Calculated properties

[TASK on r²SCAN geometries] rutile GeO2 (P42/mnm) with W on 4.17% of the Ge sites (1.5×10²¹ cm⁻³), periodic array of neutral dopants, at the undoped r2SCAN lattice, site symmetry mmm, no spin-orbit coupling (remark: not checked against measurements; another form is close in energy, and other methods may prefer it): calculated mean energy of the second-lowest majority-spin W d level in the gap (above the valence band edge) = 3.07 eV, calculated bottom of the second-lowest majority-spin W d level in the gap (above the valence band edge) = 3.03 eV, calculated top of the second-lowest majority-spin W d level in the gap (above the valence band edge) = 3.11 eV, filling of the second-lowest majority-spin W d level in the gap = 100 %, share on W of the second-lowest majority-spin W d level in the gap = 70 %